HSE06 hybrid DFT gives tetragonal FeGeAl (space group I4mm, no. 107) a calculated electronic band gap of 0.00 eV. r2SCAN meta-GGA gives TaNi2 (space group Fd-3m) a bulk modulus of 246 GPa. HSE06 hybrid DFT gives Cr2OTeI2 (space group Pmmn) (at 1 GPa) a calculated electronic band gap of 0.00 eV. r2SCAN meta-GGA predicts that orthorhombic Ni<sub>4</sub>Co<sub>2</sub>FeMn (space group Pmm2, no. 25) (-4.5% biaxial strain in the (001) plane) has a cell parameter a of 3.352 Å, a cell length b of 3.406 Å, a c-axis length of 7.503 Å, a crystal density of 8.982 g/cc, a nearest-neighbor distance averaged over all atoms of 2.390 Å and a shortest Mn–neighbor distance in the first coordination shell of 2.390 Å. PBEsol+SOC predicts that cubic UKCsBr<sub>6</sub> (space group F-43m, no. 216) (+1.5% biaxial strain in the (111) plane) has a magnetic moment per atom of 0.18 Bohr magnetons per atom. DFT (PBEsol) predicts that cubic ZnCa<sub>2</sub>Si (space group Fm-3m, no. 225) has a mean atomic volume of 22.7 Å³ per atom. EAM (force field) gives CoPdNi4 (space group C2/m) (+1.5% uniaxial strain along [100]) a mean atomic volume of 11.7 Å³ per atom. vdW-DF-cx gives trigonal MoWSeTe<sub>3</sub> (space group P3m1, no. 156) a mean atomic volume of 23.9 Å³ per atom. PBEsol0 gives trigonal Zn<sub>5</sub>PbSe<sub>2</sub>Te<sub>4</sub> (space group P3m1, no. 156) a calculated electronic band gap of 1.41 eV. DFT (PBEsol) predicts that Co2Pt2Ni3 (space group C2/m) (remark: without LO-TO splitting) has a highest optical phonon frequency at Γ of 258 cm⁻¹. MN15-L predicts that IrPb (space group Cmcm) has an electronic DOS in a window of about ±0.4 eV centered on the Fermi energy of 0.469 states/eV per atom. DFT (PBEsol) gives monoclinic Cu<sub>4</sub>AgIr<sub>3</sub> (space group Cm, no. 8) a calculated electronic band gap of 0.00 eV.